At the PBEsol level, FePdNi2 (R3m) (-3% uniaxial strain along [0001], other dimensions held) shows a density of states within about 0.2 eV of the Fermi energy of 1.197 states/eV per atom, a Fermi-surface average of vF of 2.630 10⁵ m/s, a spin polarisation near the Fermi level of -65.39 %, a largest on-site spin moment of 2.649 μB, an E(ε) − E(0) of 13.94 meV/atom and an applied uniaxial stress (σ > 0 for tension) of -12.67 GPa.
At the MACE-MPA-0 (machine-learned potential) level, RbTaO3 (rubidium tantalate) (No. 221) shows a relative energy vs. the Amm2 polymorph of 2.99 meV/atom.